Computed values

The point defect N_i in m-ZrO2 (chemical potentials referenced to the elemental phases) was studied in r²SCAN with HSE06 band edges (remark: a lower state may be missing; not checked against measurements), where its energy of defect formation with the Fermi level at the gap centre equals 4.33 eV and its stable charge state q at midgap EF equals -1 e. Within HSE06, the point defect Hf_In in InN (indium nitride) (chemical potentials referenced to the elemental phases) (remark: an unsure finite-size correction; a hybrid suits this metal reservoir poorly; not checked against measurements) is found to have an energy of defect formation with the Fermi level at the gap centre of -5.11 eV, a stable charge state q at midgap EF of 1 e and a ΔEf(q = +1) with the Fermi energy at the VBM of -5.45 eV. The point defect K_i in 4H-SiC (chemical potentials referenced to the elemental phases) was studied in rev-vdW-DF2 with HSE06 band edges (remark: a lower state may be missing; not checked against measurements), where its energy of defect formation with the Fermi level at the gap centre equals 11.60 eV and its stable charge state q at midgap EF equals 1 e. Within rev-vdW-DF2 with HSE06 band edges, the point defect F_i in cubic TiSrO3 (chemical potentials referenced to the elemental phases) (remark: a lower state may be missing; not checked against measurements) is found to have an energy of defect formation with the Fermi level at the gap centre of -0.72 eV and a stable charge state q at midgap EF of 1 e. The point defect Mg_i in YAl3N4 (yttrium aluminum nitride) (space group #8) (ordered compound, μi set to the pure elements) was studied in HSE06 (remark: a lower state may be missing; not checked against measurements), where its energy of defect formation with the Fermi level at the gap centre equals 0.38 eV, its stable charge state q at midgap EF equals 2 e, its ΔEf(q = +2) with the Fermi energy at the VBM equals -3.36 eV and its ΔEf(q = 0) with the Fermi energy at the VBM equals 2.77 eV. The point defect La_Ga in GaSb (gallium antimonide) (chemical potentials referenced to the elemental phases) was studied in r²SCAN+rVV10 with HSE06 band edges (remark: an unsure finite-size correction; not converged with the cell's size; not checked against measurements), where its energy of defect formation with the Fermi level at the gap centre equals -0.18 eV and its stable charge state q at midgap EF equals 0.00 e. Within r²SCAN+rVV10 with HSE06 band edges, the point defect Be_B in h-BN (chemical potentials referenced to the elemental phases) (remark: not checked against measurements) is found to have an energy of defect formation with the Fermi level at the gap centre of 1.86 eV and a stable charge state q at midgap EF of -1 e. Sn on As's site in zinc-blende InAs (space group F-43m) (with the pure elements as reservoirs) was studied in HSE06 (remark: not checked against measurements), where its energy of defect formation with the Fermi level at the gap centre equals 1.87 eV, its stable charge state q at midgap EF equals 0.00 e, its ΔEf(q = +1) with the Fermi energy at the VBM equals 1.79 eV, its ΔEf(q = 0) with the Fermi energy at the VBM equals 1.87 eV and its ΔEf(q = -1) with the Fermi energy at the VBM equals 2.24 eV. The point defect Se_C in cubic diamond (C) (chemical potentials referenced to the elemental phases) was studied in rev-vdW-DF2 with HSE06 band edges (remark: not converged with the cell's size; not checked against measurements), where its energy of defect formation with the Fermi level at the gap centre equals 13.44 eV and its stable charge state q at midgap EF equals 1 e. Within rev-vdW-DF2 with HSE06 band edges, Be on Zn's site in ZnInGaO4 (space group R3m) (with the pure elements as reservoirs) (remark: not checked against measurements) is found to have an energy of defect formation with the Fermi level at the gap centre of -2.09 eV and a stable charge state q at midgap EF of 0.00 e. Within rev-vdW-DF2 with HSE06 band edges, the point defect Zn_Y in rhombohedral YOF (space group #166) (chemical potentials referenced to the elemental phases) (remark: not checked against measurements) is found to have an energy of defect formation with the Fermi level at the gap centre of 6.52 eV and a stable charge state q at midgap EF of -1 e. The point defect Au_i in alpha-GeTe (space group #160) (chemical potentials referenced to the elemental phases) was studied in r²SCAN+rVV10 with HSE06 band edges (remark: a lower state may be missing; not checked against measurements), where its energy of defect formation with the Fermi level at the gap centre equals 1.35 eV and its stable charge state q at midgap EF equals 1 e. The point defect Br_Si in C40 MoSi2 (chemical potentials referenced to the elemental phases) was studied in r²SCAN with HSE06 band edges (remark: an unsure finite-size correction; a lower state may be missing; not checked against measurements), where its energy of defect formation with the Fermi level at the gap centre equals 5.93 eV and its stable charge state q at midgap EF equals 1 e. Within HSE06, Cu on Ga's site in alpha-Ga2O3 (space group R-3c) (with the pure elements as reservoirs) (remark: not checked against measurements) is found to have an energy of defect formation with the Fermi level at the gap centre of 4.10 eV, a stable charge state q at midgap EF of -1 e, a ΔEf(q = +2) with the Fermi energy at the VBM of 3.57 eV, a ΔEf(q = +1) with the Fermi energy at the VBM of 3.86 eV, a ΔEf(q = 0) with the Fermi energy at the VBM of 4.27 eV and a ΔEf(q = -1) with the Fermi energy at the VBM of 6.42 eV. The point defect Ta_i in ferroelectric NbLiO3 (chemical potentials referenced to the elemental phases) was studied in rev-vdW-DF2 with HSE06 band edges (remark: a lower state may be missing; an unsure finite-size correction; the guest may have taken a host atom's site; not checked against measurements), where its energy of defect formation with the Fermi level at the gap centre equals -6.07 eV and its stable charge state q at midgap EF equals 5 e. Within HSE06, the point defect O_i in 1T-HfS2 (space group #164) (chemical potentials referenced to the elemental phases) (remark: a lower state may be missing; not checked against measurements) is found to have an energy of defect formation with the Fermi level at the gap centre of -0.73 eV, a stable charge state q at midgap EF of 0.00 e, a ΔEf(q = 0) with the Fermi energy at the VBM of -0.73 eV and a ΔEf(q = -2) with the Fermi energy at the VBM of 2.08 eV. F on Te's site in rhombohedral Bi2Te3 (space group R-3m) (on the 3a site with 6 Bi neighbours at a mean 3.27 Å, with the pure elements as reservoirs) was studied in r²SCAN+rVV10 with HSE06 band edges (remark: not checked against measurements), where its energy of defect formation with the Fermi level at the gap centre equals -2.02 eV and its stable charge state q at midgap EF equals 1 e. The point defect F_i in sinoite (Si2ON2) (chemical potentials referenced to the elemental phases) was studied in HSE06 (remark: a lower state may be missing; not checked against measurements), where its energy of defect formation with the Fermi level at the gap centre equals -1.84 eV, its stable charge state q at midgap EF equals -1 e, its ΔEf(q = +1) with the Fermi energy at the VBM equals -0.67 eV and its ΔEf(q = -1) with the Fermi energy at the VBM equals 1.46 eV. The point defect Na_i in ferroelectric TaLiO3 (space group #161) (chemical potentials referenced to the elemental phases) was studied in HSE06 (remark: a lower state may be missing; the guest may have taken a host atom's site; not checked against measurements), where its energy of defect formation with the Fermi level at the gap centre equals -1.27 eV, its stable charge state q at midgap EF equals 1 e and its ΔEf(q = +1) with the Fermi energy at the VBM equals -4.01 eV. Within HSE06, the point defect F_O in argutite (GeO2) (chemical potentials referenced to the elemental phases) (remark: not checked against measurements) is found to have an energy of defect formation with the Fermi level at the gap centre of -0.92 eV, a stable charge state q at midgap EF of 1 e and a ΔEf(q = +1) with the Fermi energy at the VBM of -2.82 eV. Within rev-vdW-DF2 with HSE06 band edges, the point defect Pb_Hf in HfO2 (hafnium oxide) (space group #29) (chemical potentials referenced to the elemental phases) (remark: not checked against measurements) is found to have an energy of defect formation with the Fermi level at the gap centre of 8.50 eV and a stable charge state q at midgap EF of -2 e. Within HSE06, Al on Pb's site in tetragonal PbTiO3 (space group P4mm) (with the pure elements as reservoirs) (remark: not checked against measurements) is found to have an energy of defect formation with the Fermi level at the gap centre of -2.98 eV, a stable charge state q at midgap EF of 1 e, a ΔEf(q = +1) with the Fermi energy at the VBM of -4.55 eV and a ΔEf(q = 0) with the Fermi energy at the VBM of -1.76 eV. Within rev-vdW-DF2 with HSE06 band edges, the point defect Ga_Hf in HfZrO4 (hafnium zirconium oxide) (space group #4) (ordered compound, μi set to the pure elements) (remark: not checked against measurements) is found to have an energy of defect formation with the Fermi level at the gap centre of 5.89 eV and a stable charge state q at midgap EF of -1 e. The point defect B_i in α-AlF3 (chemical potentials referenced to the elemental phases) was studied in HSE06 (remark: a lower state may be missing; not checked against measurements), where its energy of defect formation with the Fermi level at the gap centre equals 4.59 eV, its stable charge state q at midgap EF equals 1 e, its ΔEf(q = +3) with the Fermi energy at the VBM equals -11.10 eV, its ΔEf(q = +1) with the Fermi energy at the VBM equals -0.68 eV, its ΔEf(q = 0) with the Fermi energy at the VBM equals 5.82 eV and its ΔEf(q = -1) with the Fermi energy at the VBM equals 13.82 eV.